Computed values

[rev-vdW-DF2] Ti₂ZrS₂Se₄ in C2, #5 (remark: doubtful: it includes the strain energy of another functional's geometry): formation enthalpy = -1.31 eV/atom
[SevenNet-l3i5 (machine-learned potential)] LaNiGa in C2/m: formation enthalpy = -0.54 eV/atom
[SevenNet-0 (machine-learned potential)] ZnY2F8 in C2/m: formation enthalpy = -3.56 eV/atom
[DFT-HSE06] ordered In₀.₂₅Al₀.₇₅P₀.₅As₀.₅ in Cm, #8 (remark: doubtful: it includes the strain energy of another functional's geometry): formation enthalpy = -0.59 eV/atom